Calculated properties

SiO2 (amorphous, surface OH: 4.1 nm⁻²), band of the O-H stretch of hydrogen-bonded OH bonded to Si (the higher in wavenumber of 2 such; one mode per cell) at the reacting site before the step (O)2Hf(NEtMe)2* + H2O → (O)2Hf(NEtMe)(OH)* + HNEtMe (earlier: Hf(NEtMe)4 binds at O-H and loses NEtMe as HNEtMe, then the grafted group loses NEtMe as HNEtMe to another O-H), 1.5 nm² cell by GGA-PBEsol (remark: such values missed their lab check in r2SCAN+rVV10; one small patch, and a learned potential made the glass) => harmonic normal-mode frequency 3371 cm-1
otherwise clean Si(001)-2×1, with its top layer of Ge, band of the bend of GeH bonded to Ge and two Si (2 modes per cell) at the reacting site after the step SiH2* → SiH* + H* (bridging neighbouring atoms of two dimers in one row (Ge and Ge)), 2.4 nm² cell by r2SCAN+rVV10 (remark: the product may have lower forms) => harmonic band position averaged over modes with intensities as weights 569 cm-1, harmonic frequency with H replaced by D 407 cm-1
hydroxyl-terminated monoclinic HfO2(-111) with 2.3 terminal and 2.3 bridged OH per nm², band of the rock of CH3 bonded to C (mixed with the twist of CH2 bonded to Al and C; wag of CH2 bonded to Al and C; the lower in wavenumber of 2 such; 4 modes per cell) at the reacting site after the step O-H* + AlEt3 → O-AlEt2* + C2H6, 1.3 nm² cell by rev-vdW-DF2 (remark: such values missed their lab check in r2SCAN+rVV10; the product may have lower forms) => harmonic band position averaged over modes with intensities as weights 919 cm-1
ruthenium(0001) carrying a quarter monolayer of oxygen in hcp hollows, (2×2), band of the antisymmetric C-H stretch of CH3 bonded to Ru (2 modes per cell) at the reacting site after the step Pt(MeCp)Me3 → Pt(MeCp)Me2* + Me*, 1.0 nm² cell by rev-vdW-DF2 (remark: such values missed their lab check in r2SCAN+rVV10; the product may have lower forms) => harmonic band position averaged over modes with intensities as weights 3006 cm-1
β-Si3N4(0001) covered with NH2 (6.0 nm⁻²) and NH (6.0 nm⁻²), band of the scissor of NH2 bonded to Si (the lower in wavenumber of 2 such; 2 modes per cell) at the reacting site after the step Ru(chd)(CO)3 → Ru(chd)(CO)2* + CO (chd = 1,3-cyclohexadiene), 1.5 nm² cell by r2SCAN+rVV10 (remark: such values missed their lab check in r2SCAN+rVV10; the product may have lower forms) => harmonic band position averaged over modes with intensities as weights 1530 cm-1, harmonic frequency with H replaced by D 1155 cm-1
wurtzite GaN (space group P63mc), Sc on Ga's site next to interstitial N, charge +2, Cs symmetry, local vibrational mode: the 2nd highest of 3, in a phonon gap by RPBE at r2SCAN's lattice (remark: its lab check passed, but had no case like this) => mode frequency (harmonic) 462 cm-1
hydroxylated α-Al2O3(0001) (15.3 bridging OH/nm²), band of the antisymmetric Ru-C stretch of CH bonded to two C and Ru (2 modes per cell) at the reacting site after the step O-H* + RuCp2 → O-Ru(C5H5)* + CpH, 1.4 nm² cell by GGA-PBEsol (remark: such values missed their lab check in r2SCAN+rVV10; the product may have lower forms; less sure, as it couples to atoms that were held) => harmonic band position averaged over modes with intensities as weights 457 cm-1